Calculated properties

HSE06 ΔSCF on r2SCAN geometries gives a Zn atom (with a share of the trapped electrons; neighbours O at 2.08, 2.09 and 2.12 Å; nearest metal Ga at 2.38 Å; 4.52 Å from the defect) at interstitial H (charge -1; as a hydroxyl; nearest metals Zn at 2.5 Å, Ga at 2.7 Å, Ga at 2.8 Å, Zn at 2.8 Å and In at 2.9 Å) in melt-quenched amorphous InGaZnO4 (quench rate 3 K/ps) (remark: not checked against measurements; a learned potential made the glass; metals trap two of the electrons, and in HSE06 such forms are almost never as stable as charge +1; without the cell's charged background, about 0.2 eV higher per unit of positive charge) a core-level Zn 2p binding-energy shift (relative to its element's mean in the defect-free film) of 0.01 eV.